Computed values

Na2O [Fm-3m], no spin
functional: r2SCAN
mass density: 2.48 g/cm³
cohesive energy: 3.02 eV per atom
experiment: Na2O (Fm-3m): density = 2.395 g/cm³, cohesive energy = 210 kcal/mol (298 K)

triclinic SrSi7P10 [P1]
functional: DD-r²SCANH with spin-orbit coupling
difference between the lowest direct and fundamental band gaps (E_dir − E_g) in DD-r2SCANH: 0.12 eV

tetragonal CrO(PO4) [P4/n]
functional: r²SCAN+U+rVV10
enthalpy of formation: -2.1 eV per atom

Sm5Ir3 [P4/ncc], (201) surface
functional: r2SCAN
vacuum work function: 2.8 eV